PET-OMAD-S (machine-learned potential) predicts that the (010) surface plane of YLaO3 in P21/m (5.7 Å film) has a surface energy of 1.22 J/m2.
HSE06 predicts that Al substituting for Zn (next to 4 Se) in Mg2Zn2SSe3 in P3m1 (25% Al) has a calculated widest gap near the Fermi level of 1.545 eV and a calculated gap between filled and empty levels of 0.000 eV.